Within BEEF-vdW, tetragonal Cu4MnSc5 (P4/mmm) is found to have a net spin moment of 0.27 μ_B/atom.

Within HSE06, a tetragonal RhIrGe4(1 1 0) slab (I4_1/amd) (8.3 Å slab) is found to have an electronic density of states near the Fermi level (within about 0.2 eV) of 0.341 states/eV per atom.

orthorhombic Ag4CuNi6Ir (Imm2) was studied in r2SCAN, where its theoretical bandgap energy equals 0.00 eV.

Within HSE06, triclinic Zn3Rb6PTe5 (P-1) (dopants on nearby sites) is found to have a shortest P···P pair distance d_min of 2.536 Å.

a hexagonal ZnPd5(10-10) slab (P-62m) (4.1 Å slab) was studied in LDA (remark: doubtful: it includes the strain energy of another functional's geometry), where its surface energy σ equals 2.33 J m-2.

rhombohedral NiTeS2 (R-3m) was studied in HSE06, where its electronic density of states near the Fermi level (within about 0.2 eV) equals 0.611 states/eV per atom and its average vF equals 5.924 10⁵ m/s.

Within HSE06, an orthorhombic AlGa2Hf2(1 0 0) slab (Fdd2) (9.3 Å slab) is found to have a vacuum work function of 4.03 eV.

Within PBEsol, a tetragonal RhNb2(1 0 0) slab (I4/mcm) (9.3 Å slab) is found to have a surface energy σ of 2.61 J m-2.